We ran r²SCAN+D4 on a 2D slab of Al2S2Se in No. 12 (2 ML) and found that its VBM depth below vacuum is 6.16 eV.
When Mg2ZnS2Se(110) surface in No. 36 (18.0 Å thin film) is calculated with r²SCAN+D3(BJ)-ATM+SOC, the VBM depth below vacuum is 6.59 eV.
When Y2Se3(10-11) surface in No. 167 (8.8 Å thin film) is calculated with LDA, the VBM depth below vacuum is 6.54 eV.
When a sheet of ZnB2C8N8 is calculated with r²SCAN, the VBM depth below vacuum is 10.09 eV.
We ran r²SCAN on Cs3AuGe4(100) surface in No. 59 (7.1 Å thin film) and found that its VBM depth below vacuum is 2.36 eV.
When BaAl2S4(100) surface in No. 97 (3.8 Å thin film) is calculated with BEEF-vdW, the VBM depth below vacuum is 6.08 eV.
When Ge6SiC(11-20) surface in No. 160 (3.8 Å thin film) is calculated with rev-vdW-DF2, the VBM depth below vacuum is 4.56 eV.
We ran TASK on a 2D slab of CBiO3 in No. 166 (layer number N = 1) and found that its VBM depth below vacuum is 5.54 eV.
We ran r²SCAN on Sb substituting for Se in a sheet of Sn2S3Se (1 in 6) (remark: doubtful) and found that its VBM depth below vacuum is 6.31 eV.
We ran r²SCAN+D3(BJ) on the (001) surface of ScAgTe2 in P-421m (9.1 Å film) and found that its VBM depth below vacuum is 5.55 eV.
We ran HSE06 on BaPdO3(11-20) surface in No. 186 (5.7 Å thin film) and found that its VBM depth below vacuum is 5.69 eV.
We ran HISS on Ba2CoB2O6(100) surface in No. 12 (12.5 Å thin film) (remark: not the ground state) and found that its VBM depth below vacuum is 5.22 eV.